Computed values

When intermetallic Ta₂MoMn (space group Fm3̄m) is calculated with LDA, the volume is 14.8 Å³/atom.
When intermetallic La₁₀Ag₈LiZn (space group I4/mmm) is calculated with r2SCAN, the density of states within about 0.4 eV of the Fermi level is 0.996 states/eV per atom.
We ran PBEsol on the lanthanum antimonide LaSb₂ (space group P4/nmm) and found that its density of states within about 0.4 eV of the Fermi level is 0.713 states/eV per atom.
When Co (space group Fm-3m) is calculated with PBEsol, the lattice constant a is 3.464 Å, the density is 9.418 g/cm³ and the mean distance to the nearest neighbour is 2.449 Å. In experiments on Co (Fm-3m), a = 3.544 Å (fcc, high-temperature phase) and the density is 8.8 g/cm³ (fcc, 298 K).
We ran r2SCAN0 on Ag₅Se₂Cl (space group C2/m) (+2.4% biaxial strain in (001), no Poisson relaxation) and found that its theoretical smallest direct gap is 3.111 eV.
When WTa3Te8 (space group P-6m2) is calculated with HSE06, the theoretical band gap is 0.00 eV.
When NaMgAsO₄ (space group I4̄) is calculated with HSEsol, the theoretical band gap is 5.79 eV.
We ran r2SCAN on intermetallic NbNi₇ (space group Fm3̄m) and found that its net magnetic moment is 0.27 μB/atom.
We ran r2SCAN-L on intermetallic InBi (space group P4/nmm) (uniaxial strain ε = -2% along [110]) (remark: doubtful: the k-mesh, or the interpolation on it, may be too coarse) and found that its density of states within about 0.2 eV of the Fermi level is 0.277 states/eV per atom and its mean Fermi velocity is 5.976 10⁵ m/s.
We ran PBEsol+DMFT on the titanium carbide TiC (space group P6̄m2) and found that its largest lasting moment of a d shell in the paramagnet is 0.000 μB, its largest instantaneous moment of a d shell is 1.509 μB and its mass enhancement of the quasiparticles is 1.054.
We ran PBEsol+DMFT on corundum-type V₂O₃ and found that its largest lasting moment of a d shell in the paramagnet is 1.627 μB, its largest instantaneous moment of a d shell is 2.062 μB and its mass enhancement of the quasiparticles is 4.894.
When SbPS₂Se₂ (space group P1) is calculated with PBEsol (remark: without LO-TO splitting), the highest zone-center phonon frequency is 532 cm-1.
When monoclinic Ba₂BiTaO₆ ((010)-plane biaxial strain: +3%) is calculated with PBEsol (remark: doubtful), the hole mass (harmonic mean over directions) is 0.443 m_e.
When RbAuTeSe₂ (space group C2/c) (lattice parameters set to CsAuTeSe₂ values) is calculated with PET-OMat-S+D3(BJ) (machine-learned potential), the shear modulus (Hill average) is 7.65 GPa, the Young's modulus (Hill average) is 19.08 GPa, the Poisson's ratio (Hill average) is 0.247, the longitudinal speed of sound in a polycrystal is 1.980 km/s, the transverse speed of sound in a polycrystal is 1.147 km/s and the elastic Debye temperature is 118.8 K.
When Rb₂GeH₅F (space group I4mm) (lattice parameters set to Rb₂SiH₅F values) is calculated with PET-MAD-S 1.6 (machine-learned potential), the shear modulus (Hill average) is 9.30 GPa, the Young's modulus (Hill average) is 24.22 GPa, the elastic constant C11 is 39.21 GPa, the elastic constant C12 is 12.18 GPa, the elastic constant C13 is 14.43 GPa and the elastic constant C33 is 25.52 GPa.
When CdAlInS₂Te₂ (space group C2) is calculated with mBJ (remark: doubtful), the hole mass (harmonic mean over directions) is 0.533 m_e.